DFT results

1. Ge3 N8 Si3 in R3, -1.5% biaxial strain parallel to (0001): DFT-HSE06 calculated band gap 4.83 eV
2. C4 Ge1 Sn1 in P-3m1: DFT-PBEsol calculated band gap 0.00 eV
3. C1 Ge4 La4 N1 Sc4 in Cmmm, under uniaxial strain of +2.4% in the [100] direction: WC calculated band gap 0.00 eV
4. rocksalt yttrium nitride, shear strain of +3.38% between the [001] and [110] directions: DSH calculated band gap 1.10 eV [experiment: unstrained YN (Fm-3m): band gap = 1.5 eV]
5. Ir1 Ni1 in Pm-3m: DFT-HSE06 energy of formation 0.21 eV per atom
6. Ga6PAs5 in C2, +2% uniaxial strain along [100]: DFT-r2SCAN hole mass (harmonic mean over directions) 0.134 m_e, energy relative to the unstrained cell 3.034 meV/atom, uniaxial stress, positive in tension 2.183 GPa
7. Cr3 Ga1 Rh1 V3 in R3: DFT-PBEsol volume 12.6 Å³ per atom
8. Al3 Ga5 S3 Se5 in P3m1, at 4.5 gigapascals: HSE06+D3(BJ) calculated band gap 1.30 eV
9. TaVAl6 in Amm2: BEEF-vdW (remark: doubtful: it includes the strain energy of another functional's geometry) energy relative to the P4/mmm order 1.508 meV/atom
10. Ge1 Li2 Pb1 S3 Se1 in Cmc21, Cm ordered phase, 39% dissimilar pairs: DFT-HSE06 energy relative to the Cm order with 50% unlike pairs 1.307 meV/atom
11. Ca3W2N6 in I4/mmm: PET-MAD-S 1.6 (machine-learned potential) volume 13.4 Å³ per atom
12. Ga1 O8 Pb4 Ta1 in Cmmm, at 2 gigapascals: GAM mean electron mass 0.37 electron masses
13. Al12 Cu1 Pt1 in R-3: DFT-HSE06 (remark: doubtful: it includes the strain energy of another functional's geometry) energy of formation -0.18 eV per atom
14. C2H6IP in Pbca: r2SCAN+D3(BJ)-ATM energy of formation -0.24 eV per atom
15. rhombohedral LaAlO3 in R-3c, +4.5% shear strain between [0001] and [11-20]: DFT (LDA) hole mass (harmonic mean over directions) 1.415 m_e
16. Cr3 Ni5 in Cmmm: DFT (LDA) (remark: doubtful) net moment 0.20 μB per atom